Compound; Space group; System; Theory; Remark; Result
AlN; -; Y incorporated on the Al sublattice adjacent to Zn incorporated on the Al sublattice (Y_Al–Zn_Al), charge 0, spin 1/2, about Cs symmetry, nucleus: N with 3 Al at 1.85 to 1.87 Å and 1 Zn at 1.97 Å, 3.08 Å from the atom with the most spin, mean of 2 alike; r²SCAN on HSE06 geometries; in a test radical the isotropic part was over 25% off the all-electron value; "isotropic hyperfine parameter A_iso of ¹⁴N 5.20 MHz; dipolar hyperfine coupling T of ¹⁴N (A∥ = A_iso + 2T) 4.27 MHz"
GaN; -; B incorporated on the Ga sublattice adjacent to Ca incorporated on the Ga sublattice (B_Ga–Ca_Ga), charge 0, spin 1/2, about Cs symmetry, nucleus: N with 4 Ga at 1.94 to 1.95 Å, 2.99 Å from the atom with the most spin, mean of 2 alike; r²SCAN on HSE06 geometries; in a test radical the isotropic part was over 25% off the all-electron value; "isotropic hyperfine parameter A_iso of ¹⁴N 5.43 MHz; dipolar hyperfine coupling T of ¹⁴N (A∥ = A_iso + 2T) 3.05 MHz"
HfO4Zr; Pc; N incorporated on the O sublattice adjacent to N incorporated on the O sublattice (N_O–N_O), polar orthorhombic phase, Hf and Zr in alternate (001) planes, charge -1, spin 1/2, on the O site with 2 Hf and 1 Zr at a mean 2.11 Å and the O site with 2 Hf and 2 Zr at a mean 2.19 Å, about C1 symmetry, nucleus: N with 2 Hf at 2.10 to 2.17 Å and 1 Zr at 2.21 Å, part of the defect and with the most spin; r²SCAN on HSE06 geometries; "this charge is never the stable one; in a test radical the isotropic part was over 25% off the all-electron value"; "isotropic hyperfine parameter A_iso of ¹⁴N 42.3 MHz; dipolar hyperfine coupling T of ¹⁴N (A∥ = A_iso + 2T) 35.9 MHz"
β-N4Si3; -; Tc incorporated on the Si sublattice (Tc_Si), charge +1, spin 1, about Cs symmetry, nucleus: N with 2 Si at 1.76 Å and 1 Tc at 1.92 Å, 1.92 Å from the atom with the most spin; PBEsol on HSE06 geometries; -; "isotropic hyperfine parameter A_iso of ¹⁴N -1.47 MHz; dipolar hyperfine coupling T of ¹⁴N (A∥ = A_iso + 2T) 2.85 MHz; quadrupolar coupling constant CQ for nitrogen-14 -1.21 MHz; Voronoi spin population of the atom 0.158 electrons"
sinoite (N2OSi2); -; Co incorporated on the Si sublattice (Co_Si), charge -2, spin 3/2, about C1 symmetry, nucleus: N with 2 Si at 1.65 Å and 1 Co at 1.96 Å, 1.96 Å from the atom with the most spin, the lower in isotropic coupling's size of 2 such; DD-PBE0 on HSE06 geometries; -; "isotropic hyperfine parameter A_iso of ¹⁴N 4.39 MHz; dipolar hyperfine coupling T of ¹⁴N (A∥ = A_iso + 2T) 0.74 MHz; Voronoi spin population of the atom 0.050 electrons"
beta-Ga2O3; C2/m; Cl on O's site next to N on O's site, charge +1, spin 1/2, on the O site with 3 Ga at a mean 1.91 Å and the O site with 3 Ga at a mean 1.87 Å, about C1 symmetry, nucleus: N with 3 Ga at 1.89 to 1.93 Å, part of the defect and with the most spin; DFT-HSE06; -; "isotropic hyperfine parameter A_iso of ¹⁴N 34.1 MHz; dipolar hyperfine coupling T of ¹⁴N (A∥ = A_iso + 2T) 41.5 MHz; quadrupolar coupling constant CQ for nitrogen-14 4.16 MHz; asymmetry of the EFG tensor 0.14; Voronoi spin population of the atom 0.888 electrons; s-orbital spin population in the atom's PAW sphere 0.023 electrons"
OZn; -; N incorporated on the O sublattice adjacent to Li in an interstitial position (N_O–Li_i), charge +1, spin 1/2, about Cs symmetry, nucleus: N with 4 Zn at 1.96 to 2.18 Å, part of the defect and with the most spin; r²SCAN on HSE06 geometries; in a test radical the isotropic part was over 25% off the all-electron value; "isotropic hyperfine parameter A_iso of ¹⁴N 45.5 MHz; dipolar hyperfine coupling T of ¹⁴N (A∥ = A_iso + 2T) 30.9 MHz"
cubic BN; -; Cr incorporated on the B sublattice (Cr_B), charge -2, spin 5/2, about Td symmetry, nucleus: N with 3 B at 1.48 Å and 1 Cr at 1.88 Å, 1.88 Å from the atom with the most spin, mean of 4 alike; r²SCAN on HSE06 geometries; in a test radical the isotropic part was over 25% off the all-electron value; "isotropic hyperfine parameter A_iso of ¹⁴N -1.41 MHz; dipolar hyperfine coupling T of ¹⁴N (A∥ = A_iso + 2T) 0.38 MHz"
monoclinic ZrO2; P21/c; Ga on Zr's site next to N on O's site, charge +3, spin 1/2, on the O site with 3 Zr at a mean 2.09 Å, about C1 symmetry, nucleus: N with 2 O at 1.29 to 1.35 Å, 1 Ga at 1.94 Å and 1 Zr at 2.79 Å, part of the defect and with the most spin; PBEsol on HSE06 geometries; -; "isotropic hyperfine parameter A_iso of ¹⁴N 27.0 MHz; dipolar hyperfine coupling T of ¹⁴N (A∥ = A_iso + 2T) 27.5 MHz; quadrupolar coupling constant CQ for nitrogen-14 4.34 MHz; Voronoi spin population of the atom 0.471 electrons"